Computed values

According to EAM (force field), Ta<sub>3</sub>Mo<sub>5</sub> (space group #107) has an elastic tensor component C<sub>44</sub> of 103.5 GPa, a polycrystalline Poisson's ratio ν (Hill average) of 0.316, a polycrystalline P-wave velocity of 5.336 km s⁻¹, a transverse sound velocity v<sub>t</sub> of the polycrystalline aggregate of 2.766 km s⁻¹ and a Debye temperature (elastic) of 363.1 K.
According to PET-MAD-S 1.6 (machine-learned potential), Ti<sub>3</sub>SnC (space group #127) (remark: doubtful) has an elastic tensor component C<sub>44</sub> of 48.45 GPa, a polycrystalline Poisson's ratio ν (Hill average) of 0.326, a polycrystalline P-wave velocity of 5.971 km s⁻¹, a transverse sound velocity v<sub>t</sub> of the polycrystalline aggregate of 3.031 km s⁻¹ and a Debye temperature (elastic) of 409.4 K.
At the PET-OMat-S (machine-learned potential) level, V<sub>2</sub>Mo<sub>3</sub>Cr<sub>4</sub> (space group #164) shows an elastic tensor component C<sub>44</sub> of 111.1 GPa, a polycrystalline Poisson's ratio ν (Hill average) of 0.322, a polycrystalline P-wave velocity of 6.546 km s⁻¹, a transverse sound velocity v<sub>t</sub> of the polycrystalline aggregate of 3.357 km s⁻¹ and a Debye temperature (elastic) of 471.5 K.
At the SevenNet-0 (machine-learned potential) level, TlTaF<sub>6</sub> (space group #166) shows an elastic tensor component C<sub>44</sub> of 4.76 GPa, a polycrystalline Poisson's ratio ν (Hill average) of 0.344, a polycrystalline P-wave velocity of 2.285 km s⁻¹, a transverse sound velocity v<sub>t</sub> of the polycrystalline aggregate of 1.114 km s⁻¹ and a Debye temperature (elastic) of 140.9 K.
According to PET-OMat-S (machine-learned potential), ZrAl2Si (space group I4/mmm) has an elastic tensor component C<sub>44</sub> of 59.87 GPa, a polycrystalline Poisson's ratio ν (Hill average) of 0.245, a polycrystalline P-wave velocity of 6.934 km s⁻¹, a transverse sound velocity v<sub>t</sub> of the polycrystalline aggregate of 4.028 km s⁻¹ and a Debye temperature (elastic) of 519.6 K.
According to SevenNet-0 (machine-learned potential), Zr<sub>2</sub>Ni<sub>3</sub>CuGa<sub>2</sub> (space group #156) has an elastic tensor component C<sub>44</sub> of 34.61 GPa, a polycrystalline Poisson's ratio ν (Hill average) of 0.385, a polycrystalline P-wave velocity of 5.058 km s⁻¹, a transverse sound velocity v<sub>t</sub> of the polycrystalline aggregate of 2.189 km s⁻¹ and a Debye temperature (elastic) of 299.3 K.
According to GFN1-xTB (tight binding), Bi<sub>8</sub>Te<sub>3</sub> (space group #166) has an elastic tensor component C<sub>44</sub> of 64.60 GPa and a polycrystalline Poisson's ratio ν (Hill average) of 0.315.
According to SevenNet-l3i5 (machine-learned potential), Ta4ZnGaC2 (space group P-6m2) has an elastic tensor component C<sub>44</sub> of 100.1 GPa, a polycrystalline Poisson's ratio ν (Hill average) of 0.316, a polycrystalline P-wave velocity of 4.849 km s⁻¹, a transverse sound velocity v<sub>t</sub> of the polycrystalline aggregate of 2.515 km s⁻¹ and a Debye temperature (elastic) of 344.9 K.